DFT results

With DFT (r2SCAN), we obtain for μ-Ta6Co7 (10-11) (12.3 Å thick film) an E_surf of 3.28 J/m2.